Calculated properties

r²SCAN+rVV10 gives molybdomenite (PbSeO3) a conduction-band effective mass of 0.62 m_0. DFT (r2SCAN) predicts that Cd3S2Br2 [R-3m] has a conduction-band effective mass of 0.34 m_0. DFT (r2SCAN) gives the zinc titanium nitride ZnTiN2 [Pmc21] a conduction-band effective mass of 1.28 m_0. r²SCAN+rVV10 gives the sodium thorium arsenide NaTh2As3 [Immm] a conduction-band effective mass of 0.34 m_0. DFT (r2SCAN) predicts that the aluminum tin tantalum oxide AlSn2TaO6 [R3m] has a conduction-band effective mass of 0.71 m_0. DFT (r2SCAN) predicts that LiCaAs [Pnma] has a conduction-band effective mass of 0.60 m_0. r²SCAN+rVV10 predicts that the sodium indium chloride NaIn2Cl3 [Cmmm] has a conduction-band effective mass of 0.37 m_0. r²SCAN+rVV10 gives TlIn3I2Br2 [P21/m] a conduction-band effective mass of 0.25 m_0.